NbS$_2$I$_2$, two-dimensional crystal
functional: r2SCAN meta-GGA
electron affinity χ: 4.01 eV

WMoS$_3$Se, two-dimensional crystal
functional: rev-vdW-DF2
remark: doubtful
electron affinity χ: 4.40 eV

Sc2Ge2Se5, sheet, +2% biaxial strain in its plane
functional: DFT (PBE)
electron affinity χ: 5.13 eV

HfZrSe$_4$, two-dimensional crystal
functional: DFT (PBEsol)
electron affinity χ: 5.16 eV

Hf2Se3S3, sheet
functional: PBE+SOC
remark: doubtful
electron affinity χ: 5.29 eV

MoSSe, sheet, +2% biaxial strain in its plane
functional: HSE06@PBE
remark: doubtful
electron affinity χ: 3.59 eV

GeBr2, sheet
functional: revPBE
electron affinity χ: 4.23 eV

titanium diselenide, two-dimensional crystal
functional: DFT-LDA
electron affinity χ: 5.76 eV

Zn$_2$SnBr$_6$, two-dimensional crystal
functional: DFT (PBE)
electron affinity χ: 3.58 eV

In5GaTe2Se4, sheet, -1.5% biaxial strain in its plane
functional: revPBE
remark: doubtful
electron affinity χ: 3.79 eV

BiInSb$_2$Te$_6$, two-dimensional crystal, biaxial strain ε$_∥$ = +1.2%
functional: PBE+D3
remark: doubtful
electron affinity χ: 4.58 eV

Bi$_2$SSe$_2$, two-dimensional crystal
functional: DFT (PBEsol)
electron affinity χ: 5.11 eV

CdCl2, sheet
functional: DFT (PBEsol)
electron affinity χ: 3.90 eV

GeSSe, sheet
functional: DFT (PBE)
remark: doubtful
electron affinity χ: 5.93 eV

TiSSe, two-dimensional crystal, at the lattice parameters of SnSSe
functional: DFT (PBE)
remark: doubtful
electron affinity χ: 5.39 eV

InGaSe$_2$, two-dimensional crystal
functional: DFT-LDA
remark: doubtful
electron affinity χ: 4.35 eV

ZrPtS$_2$Se$_2$, two-dimensional crystal, biaxial strain ε$_∥$ = -0.75%
functional: DFT (PBEsol)
remark: doubtful
electron affinity χ: 4.74 eV

Hf$_4$ZrSe$_{10}$, two-dimensional crystal, biaxial strain ε$_∥$ = +4.8%
functional: r2SCAN meta-GGA
electron affinity χ: 4.92 eV

Cr$_4$S$_3$OBr$_4$, two-dimensional crystal
functional: DFT-LDA
remark: doubtful
electron affinity χ: 5.42 eV

GeP, sheet, +1% biaxial strain in its plane
functional: DFT (PBEsol)
electron affinity χ: 4.12 eV

stannous oxide, two-dimensional crystal, uniaxial ε = +4% along the shortest lattice translation
functional: DFT (PBE)
electron affinity χ: 2.35 eV

La$_2$O$_2$Bi$_2$Se$_3$S, two-dimensional crystal
functional: DFT (PBE)
remark: doubtful
electron affinity χ: 4.36 eV

gallium(II) telluride, two-dimensional crystal, at the lattice parameters of GaSe
functional: PBEsol+D3
electron affinity χ: 3.46 eV

SnSSe, sheet
functional: DFT-LDA
remark: doubtful
electron affinity χ: 5.29 eV